DFT results

Calculations on Al1 Cu3 Pt4 in I4/mmm, No. 139 (+2% (001) biaxial strain) with EAM (force field) (remark: doubtful: it relaxed to a cell whose proportions differ from the given one's by over 8%) yield an energy relative to the unstrained cell of 4.588 meV/atom and a mean in-plane stress, positive in tension of 2.674 GPa. With r2SCAN+rVV10, we obtain for B8 BaO (-1.6% (11-20) biaxial strain) an energy relative to the unstrained cell of 4.728 meV/atom and a mean in-plane stress, positive in tension of -2.147 GPa. With EAM (force field), we obtain for Al3 Co2 W3 in P-62m, No. 189 (+1.2% (11-20) biaxial strain) (remark: doubtful: the cells may differ in a second way, such as a distortion that only some of them made, so their differences needn't come from the stated change) an energy relative to the unstrained cell of -78.37 meV/atom and a mean in-plane stress, positive in tension of 1.855 GPa. With BEEF-vdW, we obtain for S3 Sb4 Se2 Te1 in P3m1, No. 156 (+1.5% strain applied along the [1-100] axis) an energy relative to the unstrained cell of 0.952 meV/atom and a uniaxial stress, positive in tension of 0.590 GPa. Calculations on a nanosheet of Se2 Sn1 Zn1 (+3.6% equibiaxial in-plane strain) with r2SCAN yield an energy relative to the unstrained cell of 21.69 meV/atom and a mean in-plane stress, positive in tension of 2.703 N/m. With r2SCAN, we obtain for Sc4SnSe3 in Cmmm (-2.25% biaxial strain in the (010) plane, other dimensions held) (remark: doubtful) an energy relative to the unstrained cell of 15.50 meV/atom. With CHGNet 0.3.0 (machine-learned potential), we obtain for Al1 Ba1 Co1 Zn1 in R3m, No. 160 ((11-20) biaxial strain, ε∥ = +4.5%, ε⊥ = 0) an energy relative to the unstrained cell of 27.09 meV/atom and a mean in-plane stress, positive in tension of 3.830 GPa. Calculations on Sc1 Si1 Sm1 in I4/mmm, No. 139 (+2.4% (100) biaxial strain) with SevenNet-l3i5 (machine-learned potential) yield an energy relative to the unstrained cell of 7.503 meV/atom and a mean in-plane stress, positive in tension of 2.042 GPa. With PBEsol, we obtain for Al3 Fe1 Sc4 in P4/mmm, No. 123 (+2.4% (001) biaxial strain) (remark: doubtful) an energy relative to the unstrained cell of 6.759 meV/atom. With SCAN, we obtain for Mg1 S1 Se1 Zn1 in R3m, No. 160 (+2% (10-10) biaxial strain) an energy relative to the unstrained cell of 5.279 meV/atom and a mean in-plane stress, positive in tension of 1.996 GPa. With vdW-DF-C09, we obtain for Cl2 Pt1 S1 in P-1, No. 2 (-1.2% (100) biaxial strain) (remark: doubtful: it relaxed to a cell whose proportions differ from the given one's by over 8%) an energy relative to the unstrained cell of 0.955 meV/atom and a mean in-plane stress, positive in tension of -0.619 GPa. Calculations on orthorhombic-I ZrO2 in Pbca (+1.6% biaxial strain in the (001) plane, other dimensions held) with rigid-ion Morse (force field) yield an energy relative to the unstrained cell of 11.22 meV/atom and a mean in-plane stress, positive in tension of 9.549 GPa. With PET-MAD-S 1.6 (machine-learned potential), we obtain for Ge1 Ni1 Ti1 in P-62m, No. 189 (+1.6% (10-10) biaxial strain) an energy relative to the unstrained cell of 5.578 meV/atom and a mean in-plane stress, positive in tension of 3.969 GPa. Calculations on Fe1 Pt5 in C2/m, No. 12 (-2% (100) biaxial strain) with MEAM (force field) yield an energy relative to the unstrained cell of 10.04 meV/atom and a mean in-plane stress, positive in tension of -5.830 GPa. Calculations on Al2 As2 Ca1 in R-3m, No. 166 (shear strain of +1.8% between the [1-100] and [11-20] directions) with PET-OMat-S (machine-learned potential) yield an energy relative to the unstrained cell of 1.118 meV/atom and a shear stress of 0.846 GPa. Calculations on antiperovskite Ba3SnO (uniaxial ε_[001] = +3%, ε⊥ = 0) with PBEsol yield an energy relative to the unstrained cell of 5.881 meV/atom and a uniaxial stress, positive in tension of 2.067 GPa. With SevenNet-0 (machine-learned potential), we obtain for Ag3 Au1 Hg2 O8 in P-1, No. 2 (uniaxial ε_[100] = +2%, ε⊥ = 0) an energy relative to the unstrained cell of 1.859 meV/atom and a uniaxial stress, positive in tension of 2.116 GPa. Calculations on I4 Te1 in I41/amd, No. 141 (+2.4% (001) biaxial strain) with SevenNet-0+D3(BJ) (machine-learned potential) yield an energy relative to the unstrained cell of 2.028 meV/atom and a mean in-plane stress, positive in tension of 0.304 GPa. With r2SCAN+D3(BJ), we obtain for C6H8N10O10 in P-1 (+1% biaxial strain in the (001) plane) an energy relative to the unstrained cell of 0.193 meV/atom and a mean in-plane stress, positive in tension of 0.316 GPa. Calculations on B20 MnGe (-2% (111) biaxial strain) with r2SCAN (remark: doubtful) yield an energy relative to the unstrained cell of 7.127 meV/atom and a mean in-plane stress, positive in tension of -4.228 GPa. With PET-OMat-S (machine-learned potential), we obtain for CoNi7Si2Ge2 in Pm (+1% biaxial strain in the (010) plane) an energy relative to the unstrained cell of 1.545 meV/atom and a mean in-plane stress, positive in tension of 2.157 GPa. Calculations on Co2 Cr1 Ge1 in P4/mmm, No. 123 (-1.6% (110) biaxial strain) with PET-OMat-S (machine-learned potential) yield an energy relative to the unstrained cell of 4.166 meV/atom and a mean in-plane stress, positive in tension of -3.419 GPa. With PBEsol, we obtain for Cs2 I6 Po1 in Fm-3m, No. 225 ((110) biaxial strain, ε∥ = +4.5%, ε⊥ = 0) an energy relative to the unstrained cell of 11.86 meV/atom and a mean in-plane stress, positive in tension of 0.786 GPa. With r2SCAN+rVV10, we obtain for C6 N6 O3 in P21, No. 4 (+0.75% (001) biaxial strain) an energy relative to the unstrained cell of 0.073 meV/atom and a mean in-plane stress, positive in tension of 0.143 GPa.